Calculated properties

compound & symmetry & case & method & remark & result \\
\hline
ScCuAg4 & R3m & - & MS-PBEl & - & calculated band gap 0.00 eV \\
ZrTi$_{2}$SnSe$_{8}$ & C2/m, no. 12 & - & HSE12s & - & density of states within about 0.4 eV of the Fermi energy 0.115 states/eV per atom \\
ZrIn$_{3}$(100) surface & I4/mmm, no. 139 & 4.2 Å film & CHGNet 0.3.0 (machine-learned potential) & - & surface formation energy 0.50 J/m² \\
TiGeO$_{4}$(100) surface & I$\bar{4}$m2, no. 119 & 7.4 Å film & DFT-PBEsol & - & surface formation energy 0.81 J/m² \\
La$_{2}$Ir$_{4}$CuGa$_{3}$ & P$\bar{4}$m2, no. 115 & neutral Cu self-interstitial (Cu$_{\mathrm{i}}$), 30-atom cell & optB88-vdW & doubtful: the average over energy may be far from the value at the Fermi level itself, and can even change the other way & density of states within about 0.4 eV of the Fermi energy 0.427 states/eV per atom \\
ScRuNiSi$_{2}$(100) surface & I$\bar{4}$m2, no. 119 & 11.5 Å film & DFT-r2SCAN & - & density of states within about 0.2 eV of the Fermi energy 0.473 states/eV per atom \\
SnRaF6(11-20) & R-3, No. 148 & 3.8 Å thick layer & PET-MAD-S 1.6+D3(BJ) (machine-learned potential) & - & surface formation energy 0.48 J/m² \\
HfZrCTe & P$\bar{3}$m1, no. 164 & - & DFT-HSE06 & - & calculated band gap 0.00 eV \\